a film of monoclinic CaGa4O7(110) on rhombohedral RbLaO2(10-14) was studied in r2SCAN+rVV10, where its work of separation W_sep equals 1.53 J/m², its minimum distance across the interface d_min equals 1.82 Å and its interface dipole potential step ΔV equals 2.02 eV.
a film of hexagonal Ti(0001) on orthorhombic HfTe5(010) was studied in r2SCAN+rVV10, where its work of separation W_sep equals 2.60 J/m², its minimum distance across the interface d_min equals 2.59 Å and its ΔΦ (Ti relative to HfTe5) equals 0.0620 eV.
a film of monoclinic YTaO4(001) on α-CaF2(110), fit 2 was studied in r2SCAN+rVV10, where its work of separation W_sep equals 1.03 J/m², its minimum distance across the interface d_min equals 2.18 Å and its interface dipole potential step ΔV equals 2.04 eV.
P4/nmm PbClF(001) on Pa-3 PtP2(100) was studied in r2SCAN+rVV10, where its work of separation W_sep equals 0.740 J/m², its minimum distance across the interface d_min equals 2.64 Å and its interface dipole potential step ΔV equals -0.209 eV.